Within PET-OMat-S (machine-learned potential), cubic BaSnO3 [Pm-3m] is found to have a K0 of 133 GPa. Experiment gives BaSnO3 (Pm-3m) a bulk modulus of 146 GPa (cubic, ceramic).
α-CsCl was studied in r2SCAN+D3(BJ), where its K0 equals 20 GPa. When it is measured, the bulk modulus is 18 GPa (CsCl structure, 298 K, adiabatic).
Within PET-OMat-S+D3(BJ) (machine-learned potential), InGa3Te4 [P3m1] is found to have a K0 of 28 GPa.
B2NP [P-6m2, hexagonal] was studied in LDA, where its K0 equals 95 GPa.